According to GGA-PBEsol, a neutral Zn vacancy in SrZn4Si3 in P4/mmm, tetragonal (32-atom cell, from the pure elements) has an E_f of 0.7 eV.
At the r²SCAN level, a neutral As-on-Ga antisite (next to 4 Sb) in InGa2AsSb2 in P3m1, trigonal (24-atom cell, from the pure elements) shows an E_f of 1.7 eV.
According to PET-OMat-S (machine-learned potential), a neutral Te-on-Ge antisite (site 5 of 6) in Ge6STe5 in P1, triclinic (24-atom cell, from the pure elements) has an E_f of 0.8 eV.
According to SevenNet-l3i5 (machine-learned potential), a neutral Ba-on-Cu antisite in Ba2CuO2F2 in I4/mmm (35-atom cell, from the pure elements) has an E_f of -0.3 eV.
According to r²SCAN, a neutral Mg vacancy in Ba2MgP2 in Ibam, orthorhombic (30-atom cell, from the pure elements) has an E_f of 3.0 eV.
At the SevenNet-l3i5 (machine-learned potential) level, a neutral Sb vacancy in GeSb2Te4 in R-3m, rhombohedral (28-atom cell, from the pure elements) shows an E_f of 0.4 eV.
At the DFT-LDA level, a neutral N vacancy (next to 5 Mo and 1 V) in Ti2VMo5N4 in Pmm2, orthorhombic (24-atom cell, from the pure elements) (remark: doubtful: it includes the strain energy of another functional's geometry) shows an E_f of 2.6 eV.
At the BLYP level, a neutral N interstitial in Mg3Y3RhAgCu in P3 (27-atom cell, from the pure elements) (remark: doubtful: it includes the strain energy of another functional's geometry) shows an E_f of -2.1 eV.
At the r²SCAN level, a neutral Lu vacancy (8-fold site) in Lu5Rh3 in P6_3/mcm, hexagonal (32-atom cell, Rh-rich) shows an E_f of 0.4 eV.
According to r²SCAN, a neutral Si vacancy in Ge3Si in Pmmn (32-atom cell, Si-rich) has an E_f of 3.1 eV.
According to MACE-MPA-0+D3(BJ) (machine-learned potential), a neutral O interstitial in Hf3Zr2S6Se4 in P3m1, trigonal (45-atom cell, from the pure elements) has an E_f of -2.2 eV.
According to PET-OMat-S (machine-learned potential), a neutral Ta-on-W antisite in TaW2 in I4/mmm, tetragonal (27-atom cell, W-rich) has an E_f of 0.4 eV.
According to GGA-PBEsol, a neutral Li interstitial in Li6PO5Br in F-43m, cubic (52-atom cell, from the pure elements) has an E_f of 3.0 eV.
According to revTPSS, a neutral Pd vacancy in Mg4RhPd2Ag in R-3m (32-atom cell, from the pure elements) (remark: doubtful: it includes the strain energy of another functional's geometry) has an E_f of 1.7 eV.
At the PET-OMat-S (machine-learned potential) level, a neutral Ag-on-Au antisite (site 2 of 2) in Au2Ag in Pnma, orthorhombic (24-atom cell, Au-rich) shows an E_f of 0.1 eV.
According to MACE-MPA-0 (machine-learned potential), a neutral Mg vacancy in MgCd3STe3 in R3m (32-atom cell, from the pure elements) has an E_f of 2.5 eV.